Computed values

According to HSE06, Na₄CuPdF₈ in P-1, No. 2 (+0.8% biaxial strain parallel to (100)) has a max. atomic spin moment ms of 0.815 μB.
At the r2SCAN level, Sr₂MnFeO₆ in Fm-3m, No. 225 shows a max. atomic spin moment ms of 3.368 μB.
According to PBE+U, Mg3CoSi2O8 in Imma has a max. atomic spin moment ms of 2.720 μB.
At the r2SCAN level, CoFeTiO5 in Cm shows a max. atomic spin moment ms of 3.693 μB.